Relaxed structures from a DFT study of an O vacancy near the interface of amorphous Y2O3 on amorphous SiO2

They can include metastable forms and reference structures, such as a clean host or a free molecule. Learned potentials proposed many of the starting structures, and made any amorphous part.

A periodic cell (O129Si35Y40, charge -1, net moment 1 μB), relaxed in r2SCAN:
204
Lattice="11 0 0 0 11 0 0 0 24.2653" pbc="T T T"
Si 1.224 5.872 0.173
Y 9.049 6.666 0.426
O 10.411 2.267 0.542
O 10.77 5.241 0.51
Y 7.296 9.612 0.475
Si 4.279 0.881 0.571
O 6.944 7.509 0.58
O 1.25 7.415 0.708
O 8.724 0.247 0.982
O 5.689 0.283 1.023
O 2.39 5.155 1.043
O 5.484 4.542 1.214
Y 5.121 6.665 1.155
O 9.136 8.557 1.45
O 3.279 1.584 1.671
O 7.925 3.046 1.668
O 3.808 8.357 1.688
O 0.827 0.037 1.877
Y 3.739 3.729 2.165
Y 10.057 3.931 2.305
O 8.597 5.799 2.315
Y 7.14 1.067 2.643
O 6.822 9.609 2.586
Y 2.085 7.058 2.828
Y 10.157 9.973 2.765
O 5.547 2.653 3.108
Y 6.922 4.42 3.205
Y 7.628 7.69 3.195
O 5.84 6.437 3.274
Y 1.877 1.082 3.453
O 0.455 2.821 3.582
O 3.279 5.22 3.686
O 0.715 8.581 3.734
Y 4.83 9.441 3.698
O 0.475 5.72 3.774
O 8.892 0.501 3.897
O 8.78 3.745 4.327
O 9.057 8.761 4.433
O 6.108 0.345 4.494
O 3.359 7.932 4.477
O 3.333 10.775 4.486
O 2.968 2.57 4.842
Y 10.419 7.179 4.959
Y 1.641 4.341 5.051
O 0.71 0.358 5.206
Y 9.921 1.969 5.173
Y 5.112 2.149 5.195
Y 4.572 6.218 5.214
O 6.284 8.406 5.227
O 5.967 4.306 5.37
Y 1.934 9.362 5.431
Y 7.696 10.242 5.434
Y 7.887 4.463 6.475
O 2.938 5.45 6.547
O 8.105 2.27 6.581
O 0.469 2.975 6.553
O 0.64 7.846 6.616
Y 2.116 1.43 6.724
O 4.299 1.494 7.174
O 4.165 8.175 7.372
Y 6.421 8.01 7.462
O 2.093 10.379 7.524
O 6.545 10.413 7.459
O 6.671 5.851 7.927
Y 2.321 7.031 7.973
Y 7.701 1.118 8.341
Y 10.938 10.037 8.281
O 8.851 8.757 8.431
Y 4.336 10.27 8.383
Y 9.981 6.75 8.466
Y 10.917 3.266 8.644
O 9.081 4.567 8.552
Y 4.293 2.885 8.829
O 0.846 5.348 8.773
O 2.106 2.219 8.927
O 9.882 1.227 8.996
O 0.541 8.162 9.172
O 6.517 2.882 9.401
O 5.833 8.711 9.541
Y 7.256 4.94 9.81
O 4.582 1.067 9.901
O 2.752 7.002 10.285
O 0.668 10.675 10.325
O 8.586 6.839 10.402
Y 7.784 9.047 10.355
O 3.211 9.728 10.353
O 7.735 0.218 10.485
O 3.63 4.118 10.653
Y 1.655 5.205 10.734
Y 2.533 0.808 10.82
O 0.172 3.405 10.968
Y 9.873 0.752 11.125
O 5.526 5.95 11.079
Y 1.291 8.653 11.085
Y 4.54 8.038 11.162
Y 6.152 1.589 11.452
O 10.977 6.502 11.516
O 9.77 9.438 11.635
Si 9.396 6.38 11.74
Si 4.683 4.735 11.76
O 8.749 4.883 11.921
O 8.292 2.284 12.097
O 5.678 3.586 12.222
O 0.87 1.438 12.438
O 6.397 9.04 12.419
Si 0.494 2.984 12.511
O 4.123 0.928 12.552
O 3.026 8.429 12.835
Si 8.723 3.575 12.929
O 3.697 5.465 12.934
O 1.66 4.04 12.993
O 8.947 7.334 13
Si 9.545 8.85 13.117
O 10.231 3.312 13.468
O 0.024 8.731 13.788
Si 6.879 9.731 13.797
O 6.229 0.265 13.88
Si 2.395 5.211 13.866
O 8.523 9.866 13.853
Si 4.571 0.495 14.015
O 1.335 6.445 14.013
O 7.843 4.006 14.193
Si 3.439 8.636 14.365
O 4.069 10.087 14.596
Si 0.846 7.774 14.825
O 4.46 7.486 14.926
O 4.086 1.562 15.139
O 6.823 6.283 15.168
O 6.583 8.906 15.167
O 2.134 8.572 15.331
O 2.687 4.787 15.387
Si 7.336 4.794 15.486
Si 5.909 7.52 15.655
O 0.067 4.271 15.971
O 6.084 3.969 16.074
O 10.944 7.497 16.126
Si 1.623 4.165 16.44
Si 3.319 1.769 16.546
O 1.94 2.594 16.459
O 8.559 4.83 16.566
O 9.364 2.317 16.82
Si 9.811 3.868 16.921
O 2.841 0.412 17.273
O 6.851 1.698 17.271
O 5.788 7.456 17.291
Si 5.885 3.023 17.353
O 4.332 2.641 17.453
Si 10.555 7.89 17.644
O 9.057 8.486 17.622
Si 8.371 1.569 17.864
O 1.715 4.947 17.863
O 4.154 9.329 17.927
O 8.922 0.076 18.086
O 6.769 9.72 18.079
Si 5.561 8.679 18.34
O 0.506 8.955 18.412
O 10.334 4.048 18.457
O 10.627 6.557 18.518
Si 8.317 9.638 18.476
Si 3.433 10.632 18.544
O 6.319 3.85 18.677
Si 0.413 5.189 18.833
O 4.5 0.625 19.24
O 8.355 2.308 19.308
O 2.383 10.146 19.668
Si 7.154 3.208 19.914
O 5.572 8.44 19.943
Si 1.087 9.215 19.912
O 8.462 9.275 20.058
O 0.87 5.223 20.364
Si 4.982 1.127 20.697
O 6.145 2.247 20.718
O 1.361 7.815 20.698
O 7.733 4.383 20.828
O 0.04 10.067 20.814
O 3.28 6.053 21.016
Si 1.702 6.308 21.24
O 8.374 6.9 21.312
O 3.726 1.803 21.443
Si 5.43 9.2 21.404
O 5.612 10.818 21.368
Si 8.277 8.506 21.454
O 5.871 6.101 21.604
Si 7.417 5.654 21.776
Si 4.379 5.797 22.184
O 4.134 8.81 22.166
O 6.875 8.875 22.2
Si 10.681 10.039 22.404
O 4.419 4.179 22.47
O 9.413 8.968 22.547
Si 3.645 2.772 22.75
O 1.324 6.081 22.785
O 10.206 0.477 23.002
O 8.042 1.899 23.295
O 7.767 5.243 23.288
O 0.986 9.755 23.254
O 2.21 2.74 23.38
O 4.033 6.605 23.511
O 4.751 2.151 23.846
Y 2.848 8.706 23.931
Si 9.262 1.345 24.147
Y 6.784 3.398 24.111
O 3.304 10.888 24.056
Y 1.222 0.949 24.257

A periodic cell (O129Si35Y40, charge +2), relaxed in HSE06:
204
Lattice="11 0 0 0 11 0 0 0 24.2653" pbc="T T T"
Si 1.251 5.875 0.112
Y 7.29 9.664 0.45
O 10.773 5.287 0.471
Y 9.074 6.735 0.499
Si 4.282 0.91 0.627
O 10.434 2.261 0.554
O 1.29 7.409 0.666
O 6.973 7.553 0.722
O 5.723 0.323 0.969
O 8.715 0.269 1.041
O 2.375 5.14 1.034
Y 5.14 6.67 1.148
O 5.574 4.585 1.274
O 9.121 8.627 1.493
O 3.809 8.321 1.743
O 3.334 1.543 1.816
O 8.028 3.142 1.825
O 0.775 0.013 1.899
Y 3.795 3.72 2.061
Y 10.177 3.969 2.175
O 8.75 5.931 2.526
Y 7.079 1.077 2.631
O 6.748 9.692 2.587
Y 2.098 6.993 2.76
Y 10.096 10.02 2.807
O 5.596 2.702 3.146
Y 7.533 7.806 3.139
Y 6.983 4.456 3.317
O 5.879 6.41 3.332
Y 1.806 1.054 3.446
O 0.37 2.79 3.571
O 0.532 5.578 3.627
O 3.301 5.142 3.656
O 0.587 8.432 3.701
Y 4.709 9.426 3.709
O 8.805 0.539 3.934
O 5.946 0.333 4.46
O 3.255 7.872 4.503
O 8.945 8.701 4.537
O 3.127 10.661 4.513
Y 10.301 6.976 4.63
O 8.783 4.095 4.794
O 2.875 2.491 4.88
Y 1.662 4.31 5.043
Y 9.917 2.056 5.116
O 0.514 0.301 5.215
Y 4.994 2.139 5.171
Y 4.521 6.165 5.165
O 6.207 8.455 5.215
O 5.882 4.24 5.448
Y 1.764 9.259 5.396
Y 7.554 10.342 5.41
O 8.123 1.823 6.482
O 2.956 5.39 6.54
O 0.323 7.301 6.526
O 0.465 2.944 6.553
Y 2.048 1.339 6.705
Y 7.663 4.114 6.705
O 4.219 1.39 7.167
Y 6.269 8.094 7.436
O 4.085 8.174 7.425
O 1.961 10.26 7.45
O 6.539 10.413 7.453
O 7.019 6.085 7.795
Y 2.273 6.948 7.958
Y 7.526 1.131 8.422
O 9.155 4.59 8.448
Y 10.028 6.825 8.437
O 8.984 8.933 8.414
Y 10.943 10.13 8.441
Y 4.241 10.278 8.408
O 6.543 3.195 8.638
Y 10.942 3.272 8.654
Y 4.272 2.848 8.79
O 0.851 5.341 8.795
O 2.103 2.07 8.925
O 9.813 1.191 8.977
O 0.588 8.192 9.112
O 5.81 8.786 9.522
Y 7.264 5.03 9.747
O 4.758 1.138 9.934
O 8.572 6.892 10.319
O 2.729 7.045 10.279
Y 7.777 9.09 10.322
O 3.21 9.812 10.353
O 0.675 10.689 10.408
O 7.679 0.26 10.508
O 3.563 4.177 10.499
Y 1.62 5.255 10.767
Y 2.532 0.851 10.886
O 0.17 3.439 10.933
O 5.488 6.009 10.911
Y 4.541 8.081 11.145
Y 1.311 8.646 11.101
Y 9.843 0.776 11.158
O 10.932 6.567 11.438
Si 4.67 4.758 11.558
O 9.711 9.481 11.62
Y 6.141 1.445 11.682
O 5.765 3.597 11.721
Si 9.357 6.421 11.673
O 8.713 4.913 11.797
O 8.274 2.311 12.057
O 0.809 1.485 12.421
O 6.401 9.079 12.375
Si 0.46 3.036 12.49
O 4.094 0.971 12.633
O 3.76 5.369 12.846
O 3.055 8.44 12.801
Si 8.677 3.636 12.86
O 1.66 4.061 12.934
O 8.89 7.348 12.928
Si 9.521 8.848 13.094
O 10.185 3.414 13.405
O 0.014 8.665 13.71
Si 2.456 5.189 13.823
Si 6.868 9.703 13.796
O 6.21 0.253 13.859
O 8.508 9.848 13.857
O 1.415 6.445 13.955
Si 4.549 0.484 14.091
O 7.728 4.075 14.062
Si 3.437 8.614 14.351
O 4.072 10.059 14.598
Si 0.849 7.749 14.786
O 4.441 7.458 14.912
O 6.546 8.879 15.141
O 4.142 1.542 15.222
O 6.804 6.271 15.206
O 2.74 4.74 15.324
O 2.113 8.587 15.274
Si 7.349 4.782 15.46
Si 5.88 7.502 15.678
O 0.135 4.199 15.911
O 6.153 3.915 16.087
O 10.957 7.496 16.09
Si 1.68 4.158 16.413
O 8.644 4.784 16.432
O 2.022 2.603 16.515
Si 3.385 1.774 16.639
O 9.411 2.285 16.848
Si 9.876 3.83 16.872
O 2.884 0.418 17.335
O 6.912 1.693 17.349
O 5.757 7.468 17.304
Si 5.964 3.023 17.407
O 4.412 2.642 17.523
Si 10.587 7.901 17.62
O 9.097 8.506 17.606
O 1.751 5.008 17.788
Si 8.434 1.568 17.93
O 4.175 9.337 18.012
O 6.805 9.689 18.108
O 8.957 0.071 18.166
O 10.389 4.067 18.397
Si 5.582 8.675 18.384
O 0.54 8.954 18.403
O 10.658 6.571 18.491
Si 8.354 9.623 18.499
Si 3.446 10.637 18.616
O 6.422 3.883 18.702
Si 0.459 5.211 18.776
O 4.491 0.635 19.326
O 8.427 2.326 19.366
O 2.38 10.153 19.718
Si 1.087 9.216 19.91
Si 7.213 3.216 19.953
O 5.615 8.436 19.994
O 8.503 9.218 20.072
O 0.944 5.226 20.3
O 6.168 2.27 20.729
O 1.364 7.825 20.715
Si 5.035 1.129 20.753
O 0.036 10.061 20.821
O 7.76 4.349 20.944
O 3.325 6.114 21.024
Si 1.733 6.312 21.2
O 8.41 6.872 21.364
Si 5.512 9.217 21.437
O 5.718 10.827 21.39
Si 8.33 8.475 21.473
O 3.805 1.756 21.582
O 5.903 6.08 21.693
Si 7.452 5.646 21.844
Si 4.386 5.811 22.205
O 6.947 8.872 22.248
O 4.248 8.861 22.27
Si 10.701 10.021 22.404
O 4.361 4.201 22.506
O 9.466 8.927 22.578
O 1.353 6.033 22.744
Si 3.642 2.784 22.818
O 10.192 0.439 23.048
O 1.024 9.78 23.247
O 8.042 1.916 23.395
O 7.796 5.29 23.385
O 2.21 2.702 23.456
O 4.04 6.616 23.544
Y 2.878 8.732 23.919
O 4.715 2.272 24.014
O 3.297 10.917 24.136
Y 1.213 0.909 24.239
Si 9.281 1.328 24.18
Y 6.85 3.447 24.182

A periodic cell (O129Si35Y40, charge +1, net moment 1 μB), relaxed in HSE06:
204
Lattice="11 0 0 0 11 0 0 0 24.2653" pbc="T T T"
Y 1.207 0.928 0.002
Si 1.234 5.871 0.156
O 10.769 5.269 0.526
Y 9.046 6.682 0.458
Y 7.289 9.627 0.478
Si 4.266 0.881 0.632
O 10.405 2.262 0.554
O 1.285 7.409 0.695
O 6.953 7.529 0.686
O 8.711 0.245 1.014
O 5.677 0.264 1.046
O 2.374 5.143 1.054
Y 5.128 6.655 1.165
O 5.525 4.555 1.253
O 9.136 8.567 1.478
O 3.815 8.33 1.724
O 3.285 1.559 1.766
O 7.961 3.07 1.752
O 0.781 0.043 1.913
Y 3.756 3.719 2.095
Y 10.082 3.951 2.243
O 8.644 5.823 2.393
Y 7.112 1.068 2.637
O 6.819 9.641 2.607
Y 2.087 7.036 2.808
Y 10.121 9.984 2.78
O 5.552 2.662 3.128
Y 7.603 7.732 3.156
Y 6.937 4.411 3.263
O 5.878 6.412 3.318
Y 1.836 1.059 3.471
O 0.424 2.829 3.565
O 3.292 5.17 3.666
Y 4.779 9.423 3.675
O 0.503 5.701 3.779
O 0.683 8.553 3.751
O 8.86 0.51 3.923
O 6.024 0.333 4.466
O 8.739 3.859 4.548
O 3.337 7.898 4.489
O 9.007 8.737 4.491
O 3.255 10.722 4.476
O 2.903 2.519 4.892
Y 10.423 7.163 4.885
Y 1.661 4.332 5.05
Y 9.949 2.032 5.105
Y 5.019 2.117 5.173
Y 4.548 6.167 5.173
O 6.269 8.441 5.217
O 0.612 0.337 5.28
O 5.92 4.236 5.427
Y 1.912 9.32 5.448
Y 7.601 10.303 5.401
O 8.218 1.905 6.515
O 2.95 5.445 6.541
O 0.466 2.991 6.555
Y 7.754 4.199 6.626
O 0.6 7.721 6.605
Y 2.077 1.411 6.75
O 4.257 1.435 7.187
Y 6.316 8.072 7.437
O 4.122 8.229 7.406
O 6.585 10.435 7.444
O 2.077 10.348 7.517
O 6.832 6.016 7.863
Y 2.322 7.015 7.974
Y 7.581 1.164 8.402
Y 10.013 6.808 8.429
O 8.997 8.924 8.405
Y 0.014 10.071 8.397
Y 4.301 10.312 8.404
O 9.128 4.587 8.502
Y 10.925 3.289 8.644
O 6.567 3.171 8.663
Y 4.317 2.887 8.806
O 0.839 5.377 8.759
O 2.124 2.15 8.945
O 9.864 1.185 8.961
O 0.583 8.18 9.19
O 5.851 8.787 9.522
Y 7.249 5.011 9.741
O 4.757 1.157 9.948
O 8.604 6.892 10.316
O 2.755 7.056 10.301
Y 7.817 9.099 10.305
O 3.248 9.817 10.365
O 0.708 10.692 10.388
O 7.71 0.27 10.495
O 3.583 4.211 10.523
Y 1.623 5.267 10.729
Y 2.556 0.862 10.86
O 0.165 3.456 10.926
O 5.512 6.026 10.982
Y 9.881 0.779 11.123
Y 4.571 8.1 11.146
Y 1.335 8.664 11.124
O 10.956 6.551 11.49
Si 4.686 4.771 11.597
O 9.739 9.501 11.636
Y 6.163 1.444 11.669
O 5.766 3.591 11.747
Si 9.375 6.421 11.678
O 8.72 4.923 11.825
O 8.293 2.311 12.055
O 0.839 1.5 12.402
O 6.416 9.105 12.383
Si 0.473 3.048 12.475
O 4.115 0.96 12.632
O 3.079 8.438 12.818
Si 8.696 3.632 12.861
O 1.664 4.08 12.925
O 3.788 5.358 12.901
O 8.894 7.366 12.922
Si 9.532 8.858 13.1
O 10.204 3.405 13.409
O 0.019 8.669 13.734
Si 2.461 5.187 13.835
Si 6.883 9.713 13.806
O 6.226 0.262 13.886
O 8.522 9.853 13.877
O 1.432 6.45 13.985
Si 4.561 0.482 14.09
O 7.752 4.052 14.078
Si 3.45 8.617 14.366
O 4.095 10.057 14.613
Si 0.862 7.755 14.801
O 4.444 7.457 14.94
O 6.562 8.87 15.143
O 4.117 1.537 15.217
O 6.806 6.259 15.203
O 2.724 4.722 15.339
O 2.122 8.602 15.286
Si 7.345 4.768 15.458
Si 5.893 7.496 15.68
O 0.119 4.203 15.927
O 6.138 3.902 16.07
O 10.975 7.489 16.109
Si 1.664 4.149 16.427
O 1.998 2.591 16.53
O 8.623 4.775 16.457
Si 3.363 1.761 16.633
O 9.404 2.278 16.84
Si 9.861 3.826 16.882
O 2.866 0.404 17.334
O 6.903 1.679 17.328
O 5.778 7.457 17.308
Si 5.949 3.006 17.387
O 4.398 2.626 17.512
Si 10.59 7.889 17.633
O 9.101 8.498 17.609
O 1.737 4.988 17.812
Si 8.424 1.556 17.913
O 4.18 9.327 17.984
O 6.807 9.687 18.102
O 8.956 0.063 18.151
O 10.373 4.052 18.411
Si 5.585 8.67 18.376
O 0.543 8.935 18.422
O 10.645 6.556 18.502
Si 8.354 9.617 18.496
Si 3.447 10.618 18.604
O 6.404 3.866 18.681
Si 0.442 5.195 18.796
O 4.497 0.616 19.305
O 8.413 2.315 19.347
O 2.396 10.122 19.716
Si 7.201 3.208 19.933
Si 1.098 9.194 19.929
O 5.604 8.438 19.984
O 8.5 9.218 20.069
O 0.909 5.213 20.326
Si 5.024 1.122 20.736
O 6.165 2.256 20.712
O 1.369 7.802 20.73
O 0.053 10.05 20.832
O 7.752 4.36 20.893
O 3.297 6.051 21.046
Si 1.711 6.286 21.234
O 8.395 6.874 21.362
Si 5.489 9.208 21.435
O 5.688 10.82 21.391
O 3.786 1.769 21.536
Si 8.317 8.479 21.473
O 5.884 6.075 21.656
Si 7.431 5.64 21.817
Si 4.384 5.785 22.214
O 4.218 8.84 22.247
O 6.929 8.87 22.236
Si 10.698 10.024 22.415
O 4.407 4.174 22.526
O 9.453 8.936 22.569
Si 3.656 2.76 22.809
O 1.32 6.031 22.777
O 10.197 0.452 23.035
O 7.769 5.255 23.346
O 1.006 9.771 23.273
O 8.027 1.895 23.359
O 2.223 2.704 23.441
O 4.04 6.6 23.541
Y 2.869 8.717 23.93
O 4.738 2.192 23.965
O 3.285 10.896 24.125
Si 9.263 1.328 24.167
Y 6.809 3.414 24.153

A periodic cell (O129Si35Y40), relaxed in HSE06:
204
Lattice="11 0 0 0 11 0 0 0 24.2653" pbc="T T T"
Y 1.175 0.942 0.012
Si 1.201 5.888 0.162
Y 9.009 6.683 0.425
O 10.364 2.273 0.535
O 10.739 5.284 0.524
Y 7.262 9.627 0.521
Si 4.229 0.879 0.64
O 6.918 7.537 0.647
O 1.262 7.426 0.699
O 8.676 0.261 1.014
O 2.348 5.153 1.037
O 5.615 0.243 1.112
Y 5.098 6.665 1.148
O 5.476 4.557 1.209
O 9.112 8.562 1.466
O 3.231 1.591 1.733
O 7.9 3.054 1.679
O 3.803 8.358 1.691
O 0.746 0.079 1.918
Y 3.713 3.742 2.103
Y 10.014 3.94 2.26
O 8.574 5.798 2.311
Y 7.108 1.095 2.655
O 6.844 9.636 2.653
Y 2.043 7.07 2.825
Y 10.103 9.98 2.784
O 5.514 2.678 3.097
Y 6.894 4.423 3.198
Y 7.612 7.688 3.183
O 5.836 6.434 3.268
Y 1.82 1.087 3.475
O 0.422 2.858 3.563
Y 4.762 9.443 3.621
O 3.268 5.204 3.655
O 0.69 8.616 3.749
O 0.48 5.773 3.826
O 8.847 0.514 3.958
O 8.741 3.763 4.338
O 3.265 10.752 4.423
O 6.02 0.379 4.478
O 3.336 7.933 4.46
O 9.019 8.763 4.458
O 2.911 2.552 4.879
Y 1.637 4.362 5.046
Y 10.416 7.222 4.987
Y 9.938 2.048 5.115
Y 5.038 2.19 5.166
Y 4.546 6.213 5.16
O 6.224 8.422 5.205
O 0.636 0.367 5.303
O 5.973 4.296 5.375
Y 1.934 9.365 5.434
Y 7.551 10.23 5.357
O 0.474 3.008 6.545
Y 7.888 4.437 6.492
O 2.938 5.475 6.51
O 8.286 2.193 6.63
O 0.648 7.872 6.637
Y 2.107 1.448 6.756
O 4.309 1.506 7.169
Y 6.37 7.973 7.436
O 4.173 8.184 7.383
O 6.668 10.422 7.435
O 2.162 10.383 7.519
O 6.654 5.848 7.914
Y 2.347 7.022 7.971
Y 7.665 1.177 8.402
Y 0.067 10.009 8.366
Y 4.343 10.271 8.398
O 9.084 4.587 8.531
Y 10.025 6.786 8.47
O 9.052 8.901 8.46
Y 10.894 3.281 8.619
O 0.849 5.353 8.743
Y 4.301 2.87 8.844
O 9.908 1.156 8.941
O 2.119 2.199 8.933
O 0.64 8.143 9.195
O 6.532 2.911 9.334
O 5.881 8.717 9.501
Y 7.258 4.964 9.79
O 4.62 1.067 9.912
O 2.796 6.99 10.286
Y 7.834 9.094 10.306
O 3.261 9.727 10.344
O 8.6 6.871 10.351
O 0.723 10.644 10.374
O 7.743 0.254 10.474
O 3.631 4.139 10.617
Y 1.659 5.208 10.704
Y 2.569 0.801 10.844
O 0.164 3.427 10.922
Y 9.902 0.752 11.103
O 5.538 5.95 11.066
Y 4.599 8.036 11.142
Y 1.369 8.619 11.12
Y 6.165 1.574 11.501
O 10.982 6.511 11.468
O 9.744 9.483 11.63
Si 4.681 4.739 11.734
Si 9.402 6.4 11.695
O 8.748 4.906 11.865
O 8.308 2.304 12.06
O 5.674 3.575 12.156
O 0.862 1.471 12.39
O 6.441 9.047 12.384
Si 0.485 3.015 12.467
O 4.137 0.925 12.562
O 3.086 8.402 12.81
Si 8.723 3.605 12.886
O 1.652 4.069 12.935
O 3.712 5.44 12.925
O 8.958 7.345 12.953
Si 9.55 8.858 13.099
O 10.229 3.35 13.424
O 0.044 8.72 13.732
Si 2.4 5.206 13.846
Si 6.895 9.71 13.785
O 6.246 0.249 13.854
O 8.535 9.844 13.874
Si 4.591 0.475 14.019
O 1.357 6.453 13.998
O 7.83 4.042 14.134
Si 3.465 8.611 14.35
O 4.103 10.057 14.568
Si 0.855 7.785 14.8
O 4.46 7.462 14.939
O 4.112 1.524 15.149
O 6.575 8.881 15.142
O 6.824 6.269 15.2
O 2.143 8.589 15.285
O 2.677 4.754 15.355
Si 7.349 4.776 15.469
Si 5.909 7.507 15.67
O 0.084 4.22 15.961
O 6.12 3.92 16.051
O 10.95 7.545 16.1
Si 1.637 4.13 16.428
O 1.973 2.567 16.453
O 8.586 4.791 16.525
Si 3.347 1.744 16.554
O 9.381 2.286 16.84
Si 9.828 3.835 16.913
O 2.859 0.393 17.279
O 6.873 1.676 17.291
Si 5.915 3.002 17.347
O 5.781 7.462 17.301
O 4.364 2.619 17.448
Si 10.566 7.895 17.63
O 9.066 8.477 17.631
O 1.73 4.915 17.846
Si 8.388 1.551 17.889
O 4.16 9.324 17.979
O 8.932 0.06 18.121
O 6.78 9.701 18.104
O 10.343 4.042 18.445
Si 5.568 8.67 18.368
O 0.501 8.95 18.427
O 10.661 6.544 18.465
Si 8.328 9.621 18.493
Si 3.426 10.629 18.568
O 6.348 3.847 18.659
Si 0.428 5.177 18.806
O 4.466 0.639 19.27
O 8.363 2.3 19.328
O 2.367 10.146 19.682
Si 7.157 3.205 19.909
Si 1.078 9.211 19.924
O 5.586 8.427 19.973
O 8.477 9.25 20.07
O 0.867 5.227 20.341
Si 4.989 1.125 20.71
O 6.128 2.263 20.707
O 1.363 7.816 20.714
O 7.722 4.372 20.844
O 0.04 10.063 20.835
O 3.262 6.031 21.036
Si 1.684 6.3 21.237
O 8.353 6.887 21.323
O 5.657 10.819 21.348
Si 5.461 9.208 21.42
O 3.75 1.765 21.51
Si 8.286 8.491 21.464
O 5.848 6.067 21.624
Si 7.399 5.644 21.78
Si 4.357 5.772 22.2
O 4.181 8.85 22.221
O 6.899 8.88 22.225
Si 10.672 10.027 22.418
O 4.392 4.16 22.516
O 9.434 8.928 22.554
Si 3.636 2.744 22.797
O 1.287 6.068 22.778
O 10.162 0.449 23.033
O 7.991 1.883 23.324
O 7.744 5.253 23.301
O 0.977 9.775 23.278
O 2.2 2.703 23.42
O 4.013 6.601 23.515
O 4.726 2.153 23.933
Y 2.843 8.721 23.921
Y 6.767 3.412 24.112
O 3.253 10.895 24.125
Si 9.221 1.336 24.157
